At the r2SCAN meta-GGA level, Pb4 S2 Sn1 Te3 (I4mm, tetragonal) (+1.6% biaxial strain in the (001) plane, other dimensions held) shows a computed direct band gap of 0.363 eV.
At the GW (G₀W₀@r2SCAN) level, magnesium acetylide (MgC2) (P42/mnm, tetragonal) (-0.75% biaxial strain in the (110) plane) shows a computed direct band gap of 4.960 eV.
According to HSE06+D3, chlorine (Cl) (Cmce, orthorhombic) has a computed direct band gap of 4.414 eV.
According to r2SCAN0, SrHfTeO6 (P312) (on the lattice of SrPtTeO6) has a computed direct band gap of 6.545 eV.